Calculated properties

freestanding (110)-oriented nonpolar Pbcn Hf0.5Zr0.5O2 thin film with a thickness of 3 cation layers, pristine surface, alternating planes of hafnium and zirconium, indexed using lattice parameters 5.0, 5.7 and 5.2 Å; one-shot HSE06 on r2SCAN+rVV10 orbitals and geometries (remark: not checked against measurements; the k-mesh can miss a band edge); electron affinity (from the bulk band edge, mean of both faces): 1.28 eV
34.3° [110] asymmetric tilt grain boundary (-6 6 5)/(1 -1 -3) in fcc Cu; r2SCAN meta-GGA (remark: may depend on the cell's size); radius of the largest interstitial hole, to the nearest nucleus: 1.94 Å
alpha-quartz silicon(IV) oxide (P3_221, no. 154), phosphorus at the silicon position complexed with germanium at the silicon position, charge 0, spin 1/2, about C1 symmetry, nucleus: P with 4 O at 1.49 to 1.55 Å, part of the defect, 3.17 Å from the atom with the most spin; PBEsol on HSE06 geometries (remark: this charge is never the stable one); net spin on the atom (in its Voronoi cell): 0.012 electrons
gaseous Ni(SiH3)2(CO)3; ωB97X-D3(BJ); dipole moment: 1.45 D
gaseous PtI4, name: platinum tetraiodide; B2GP-PLYP-D3(BJ)//ωB97X-D3(BJ) (remark: not checked against measurements); adiabatic ionization energy (the cation is rearranged): 8.38 eV; adiabatic electron affinity: 4.14 eV
diffusion of the Al self-interstitial along the coincidence interface of NiAl(110) with Si-terminated 3C-SiC(111), 10:14 supercell match, relative rotation 10.9°, with the strain (1.4% and -0.6%) applied to SiC; DFT (PBEsol) (remark: the same calculation in r2SCAN missed its lab check; an idealized interface; the defect's lowest form includes an antisite, and might come apart); segregation energy from the same defect in bulk NiAl (negative if bound): -3.74 eV
gas-phase dissociation AlCl3(NMe3) → AlCl2(NMe3) + Cl; r2SCAN-D4//ωB97X-D3(BJ) (remark: not checked against measurements); bond dissociation energy at 0 K: 5.29 eV
clean Mo(110), MoOCl4 adsorbed on a full inhibitor layer of butanethiol (bound by BuSH → C4H9S* + ½ H2; 5.9 per nm²), 1.54 nm² surface unit cell, gas-phase pressure of 10 Pa; transition-state theory on rev-vdW-DF2//r2SCAN+rVV10 (remark: not checked against measurements; each molecule is taken to wait as the bound ion; it binds more strongly between the inhibitors; the adsorbed precursor is ionized, so this holds only at about one per cell; with estimated vibrations); log10 of the equilibrium fractional coverage by the intact molecule, ignoring reactions (400 °C): -1.3
SiCl2F_ads → SiClF_ads + Cl_ads on silicon-terminated tetragonal MoSi2(112); RPBE//rev-vdW-DF2 (remark: not checked against measurements); reaction energy (each species adsorbed separately): -0.08 eV
Ca-doped, O-deficient tetragonal HfO2 (P42/nmc) with Ca on 6.25% of cation sites and compensating vacancies on 3.12% of O sites, epitaxially strained to the (001) plane of the polar phase at -2% biaxial strain, in its own lowest-energy orientation, single Hf30Ca2O62 SQS; r2SCAN+rVV10 (remark: not checked against measurements; the tetragonal cell is distorted, and is tetragonal only on average); mean optical permittivity: 4.64
H/Si(110) at a coverage of one H on every top-layer Si atom, etch step (*Si)(*SiH)2SiH + HF(g) → (*Si)(*SiH)2SiF + H2(g) (HF replacing H), simulation box with 1.25 nm² in-plane area; transition-state theory on HSE06-D3(BJ)//r2SCAN+rVV10 with a CCSD(T) cluster correction (remark: r2SCAN+rVV10 missed its lab check on barriers); log10 of the rate of crossing the barrier in s⁻¹ (from the gas at 1 Torr, per free site, 25 °C): -22.8; log10 of the rate of crossing the barrier in s⁻¹ (from the gas at 1 Torr, per free site, 250 °C): -11.6; log10 of the rate of crossing the barrier in s⁻¹ (from the gas at 1 Torr, per free site, 600 °C): -5.5
a-Si3N4 with 4.3 NH2/nm² and 4.3 NH/nm², reaction N-H* + Ru(PhEt)(Et-chd) → N-Ru(PhEt)(Et-chd·H)* (Ru(PhEt)(Et-chd) = (1-ethyl-1,4-cyclohexadiene)(ethylbenzene)ruthenium), 1.16 nm² surface unit cell, gas-phase pressure of 10 Pa; transition-state theory on HSE06-D3(BJ)//r2SCAN+rVV10 (remark: r2SCAN+rVV10 missed its lab check on sticking probabilities; a lower path may exist; crowded by its periodic images; its edge-sharing tetrahedra may be unusually reactive; one patch of a glass that a learned potential made; the path runs on past a lower product; the product can fall back, so it assumes a further step that takes 1 s; the slab has a lower form; with estimated vibrations); log10 of the net rate per site in s⁻¹, ignoring competing reactions (150 °C): -23.1; log10 of the net rate per site in s⁻¹, ignoring competing reactions (250 °C): -21.7; log10 of the net rate per site in s⁻¹, ignoring competing reactions (350 °C): -20.7; log10 of the net rate per site in s⁻¹, ignoring competing reactions (450 °C): -20.0
CdMo6S8 (R-3), r2SCAN structure; LAK; mean Fermi velocity: 1.82 ×10⁵ m/s
amorphous WO3 with 4.1 OH/nm² (model of the native oxide on W), tricarbonyl(trimethylenemethane)ruthenium adsorbed on a full inhibitor layer of (dimethylamino)trimethylsilane (bound by SiMe3(NMe2) + H* → SiC3H9* + C2H7N; 2.7 per nm²), 1.46 nm² of surface per supercell; HSE06-D3(BJ)//r2SCAN+rVV10 (remark: not checked against measurements; one patch of a glass that a learned potential made); molecular adsorption energy (negative if bound): -0.51 eV
the reaction CCHCHCHC(C)CHC* → CCHC(C)CHCHCC* + H* on Ru(0001) precovered with 3.9 CO per nm², 1.02 nm² cell; r2SCAN+rVV10//rev-vdW-DF2 (remark: the same calculation in rev-vdW-DF2 missed its lab check on clean surfaces' barriers; the barrier may be too high, as the path starts above the reactants' lowest state); activation barrier from the adsorbed reactant: 1.61 eV; reverse activation barrier from the separately adsorbed products: 1.10 eV; energy of the transition state less that on the clean surface, both relative to the gas: 0.27 eV
amorphous InGaZnO4 of low density (4.75 g/cm³), O atom (bonded to 2 In and 1 Zn at 1.91 to 2.19 Å), defect-free, quenched sample 6; r2SCAN meta-GGA (remark: such values missed their lab check; a learned potential made the glass); quadrupole coupling C_Q of ¹⁷O: 4.11 MHz; field-gradient asymmetry η: 0.65